DFT results

crystal & symmetry & method & remark & formation energy [eV atom⁻¹] \\
\hline
tetragonal Rb$_{2}$MnI$_{4}$ & I4/mmm & DFT-LDA & doubtful: it includes the strain energy of another functional's geometry & -1.19 \\